Computed values

hexagonal ordered Si0.5Ge0.5 in P63/mmc, No. 194
functional: DFT (LDA)
remark: doubtful: it includes the strain energy of another functional's geometry
ΔE (vs. I-4m2 phase): 270.7 meV atom⁻¹